First-principles data

* LuNiGa in Pnma, No. 62: r2SCAN abs(CQ) for Ni 14.6 MHz, highest nuclear quadrupole resonance frequency of nickel 7.68 MHz, electric field gradient Vzz at Ga 6.26 ×10²¹ V/m², electric field gradient asymmetry η at the gallium nucleus 0.03, abs(CQ) for Ga 25.9 MHz, highest nuclear quadrupole resonance frequency of gallium 12.9 MHz
* Ag3Ga2Al in Pmmn, No. 59: r2SCAN abs(CQ) for Al 5.44 MHz, highest nuclear quadrupole resonance frequency of aluminum 1.60 MHz
* Cs2NbF7 in C2/c: r2SCAN abs(CQ) for Nb 59.7 MHz, highest nuclear quadrupole resonance frequency of niobium 9.27 MHz
* MnPd6Ga2 in C2/m: r2SCAN abs(CQ) for Ga 6.66 MHz, highest nuclear quadrupole resonance frequency of gallium 3.36 MHz
* ScZrAg2 in P4mm, No. 99: r2SCAN abs(CQ) for Zr 19.8 MHz, highest nuclear quadrupole resonance frequency of zirconium 5.94 MHz
* La2Ag4Zn3Ga in P-4m2: r2SCAN abs(CQ) for Ga 18.1 MHz, highest nuclear quadrupole resonance frequency of gallium 9.03 MHz
* SrLaAuTe3 in Pnma, No. 62: r2SCAN+rVV10 abs(CQ) for La 9.56 MHz, highest nuclear quadrupole resonance frequency of lanthanum 1.83 MHz
* CoPt4Be in P4/mmm, No. 123: r2SCAN abs(CQ) for Be 0.097 MHz, highest nuclear quadrupole resonance frequency of beryllium 0.048 MHz